DFT results

| Crystal | Case | Method | Remark | Static dielectric tensor component ε11 = ε22 at constant strain (3 ∥ c) | ε∥(0) for E ∥ c at fixed strain |
|---|---|---|---|---|---|
| wurtzite ZnO:Y with 12.5% cation-site substitution and 6.25% of cation sites vacant for charge compensation | stress-free, one quasi-random Zn39Y6O48 cell | r2SCAN+rVV10 | not checked against measurements | 11.27 | 10.82 |
| wurtzite GaN alloyed with Sr and Sn at 8.33% and 8.33% of the cation sites, respectively | stress-free, one quasi-random Ga40Sr4Sn4N48 cell | DFT-LDA | not checked against measurements | 10.98 | 12.26 |
| hexagonal wurtzite Al0.67Sc0.33N with a cation-site Hf fraction of 8.33% and an anion-site C fraction of 8.33% | stress-free, one quasi-random Al28Sc16Hf4C4N44 cell | DFT (PBEsol) | - | 10.93 | 18.17 |
| wurtzite GaN alloyed with Mg and Sn at 12.5% and 12.5% of the cation sites, respectively | stress-free, one quasi-random Ga36Mg6Sn6N48 cell | HSE06 hybrid DFT | not checked against measurements | 9.68 | 10.95 |
| wurtzite GaN with Li on 4.17% of the cation sites and Ta on 4.17% of the cation sites | stress-free, one quasi-random Ga44Li2Ta2N48 cell | DFT-LDA | not checked against measurements | 10.24 | 11.62 |
| wurtzite ZnO alloyed with Na and Y at 16.7% and 16.7% of the cation sites, respectively | stress-free, one quasi-random Zn32Na8Y8O48 cell | DFT-LDA | not checked against measurements | 11.73 | 13.17 |